Simulation summary

Compound	Case	Theory	Remark	Result
Zn substituting for Sc at the Σ5 (210)[001] symmetric tilt grain boundary in L12 Al₃Sc	0.89 solute atoms per nm²	PBEsol + Landauer transport	the same calculation in r2SCAN missed its lab check on pure metals' clean boundaries; may not be converged	increase in resistance-area product over the clean boundary 0.17 fΩ m²; resistance-area product 1.65 fΩ m²; average electron reflection coefficient 48.8 %; G/A (Landauer) 0.2964 ×10¹⁵ S/m²
interstitial F atom at the (310) boundary of a Σ5 [001] symmetric tilt bicrystal of CsCl-type RuAl	3.55 solute atoms per nm²	LAK + Landauer transport	the same calculation in r2SCAN missed its lab check on pure metals' clean boundaries; may not be converged	increase in resistance-area product over the clean boundary -0.24 fΩ m²; resistance-area product 2.32 fΩ m²; average electron reflection coefficient 75.2 %; G/A (Landauer) 0.3233 ×10¹⁵ S/m²
Mn substituting for Ni at the Σ3 (111)[1-10] symmetric tilt grain boundary in CsCl-type NiAl	3.52 solute atoms per nm²	LDA + Landauer transport	the same calculation in r2SCAN missed its lab check on pure metals' clean boundaries; what a magnetic solute adds depends strongly on the functional; may not be converged	increase in resistance-area product over the clean boundary 0.44 fΩ m²; resistance-area product 1.12 fΩ m²; average electron reflection coefficient 54.8 %; G/A (Landauer) 0.4906 ×10¹⁵ S/m²
Ta at the Σ11(332)[11̄0] STGB in bcc Mo	substituting for Mo, 1.07 solute atoms per nm²	r²SCAN + Landauer transport	this method missed its lab check on pure metals' clean boundaries; may not be converged	increase in resistance-area product over the clean boundary -0.029 fΩ m²; resistance-area product 0.886 fΩ m²; average electron reflection coefficient 51.6 %; G/A (Landauer) 0.5826 ×10¹⁵ S/m²
P at the Σ3 (111)[1-10] symmetric tilt grain boundary (coherent twin) in fcc Rh	substituting for Rh, 1.33 solute atoms per nm²	LAK + Landauer transport	the same calculation in r2SCAN missed its lab check on pure metals' clean boundaries; may not be converged	increase in resistance-area product over the clean boundary 0.0831 fΩ m²; resistance-area product 0.150 fΩ m²; average electron reflection coefficient 25.2 %; G/A (Landauer) 1.674 ×10¹⁵ S/m²
Mn at the symmetric tilt GB in hcp Ru with boundary plane (112̄1) and tilt axis [11̄00]	substituting for Ru, 4.77 solute atoms per nm²	r²SCAN + Landauer transport	this method missed its lab check on pure metals' clean boundaries; the functionals differ widely on the added resistance; what a magnetic solute adds depends strongly on the functional; may not be converged	increase in resistance-area product over the clean boundary 0.14 fΩ m²; resistance-area product 0.536 fΩ m²; average electron reflection coefficient 45.7 %; G/A (Landauer) 0.8530 ×10¹⁵ S/m²
B on the Si sublattice at the (113) twin in C54 TiSi₂	1.4 solute atoms per nm², with a the shortest axis and c the longest	PBEsol + Landauer transport	the same calculation in r2SCAN missed its lab check on pure metals' clean boundaries; may not be converged	increase in resistance-area product over the clean boundary -0.040 fΩ m²; resistance-area product 1.61 fΩ m²; average electron reflection coefficient 49.2 %; G/A (Landauer) 0.3051 ×10¹⁵ S/m²
C at the Σ7 (111) twist grain boundary in fcc Cu	interstitial, 0.86 solute atoms per nm²	r²SCAN + Landauer transport	this method missed its lab check on pure metals' clean boundaries; the solute changed the boundary's structure; may not be converged	increase in resistance-area product over the clean boundary 0.068 fΩ m²; resistance-area product 0.172 fΩ m²; average electron reflection coefficient 16.1 %; G/A (Landauer) 0.9368 ×10¹⁵ S/m²
fcc Ir Σ5 (310)[001] symmetric tilt grain boundary with Al segregant	substituting for Ir, 4.28 solute atoms per nm²	PBEsol + SOC + Landauer transport	the same calculation in r2SCAN missed its lab check on pure metals' clean boundaries; may not be converged	increase in resistance-area product over the clean boundary 0.202 fΩ m²; resistance-area product 1.03 fΩ m²; average electron reflection coefficient 66.7 %; G/A (Landauer) 0.6491 ×10¹⁵ S/m²
interstitial oxygen at the asymmetric Σ27 grain boundary (1 4̄ 1)/(1̄1 4̄ 5) in body-centred cubic tungsten (35.4° misorientation)	site ranked 3 of 88 from the most stable by a learned potential, 0.78 solute atoms per nm²	PBEsol + Landauer transport	the same calculation in r2SCAN missed its lab check on pure metals' clean boundaries	increase in resistance-area product over the clean boundary 0.081 fΩ m²; resistance-area product 1.45 fΩ m²; mean reflection coefficient for electrons arriving from the (1 4̄ 1) grain 58.0 %; mean reflection coefficient for electrons arriving from the (1̄1 4̄ 5) grain 57.2 %; G/A (Landauer) 0.3982 ×10¹⁵ S/m²
copper substituted on the Al sublattice at the symmetric (101)[010] tilt grain boundary in θ-CuAl₂	1.08 solute atoms per nm²	r²SCAN + Landauer transport	this method missed its lab check on pure metals' clean boundaries; a lower structure of the clean boundary exists; may not be converged	increase in resistance-area product over the clean boundary -0.024 fΩ m²; resistance-area product 0.645 fΩ m²; average electron reflection coefficient 38.6 %; G/A (Landauer) 0.5991 ×10¹⁵ S/m²
W-on-Mo substitutional defect at a C11b MoSi₂ (112)/[11̄0] symmetric tilt boundary	1.22 solute atoms per nm²	LAK + Landauer transport	the same calculation in r2SCAN missed its lab check on pure metals' clean boundaries; the solute hardly binds there; the solute's site lies off the boundary plane; may not be converged; sensitive to the cell, as the crystal has few channels	increase in resistance-area product over the clean boundary 0.1 fΩ m²; resistance-area product 16.4 fΩ m²; average electron reflection coefficient 65.7 %; G/A (Landauer) 0.03992 ×10¹⁵ S/m²